Calculated properties

Q: What does rVV10 give for K2ThI5Br (space group Cm) (remark: doubtful: the cell and its end members may not have kept one structure)?
A: The energy of mixing from K2ThI6 and K2ThBr6 in the P-31m structure is 0.697 meV/atom.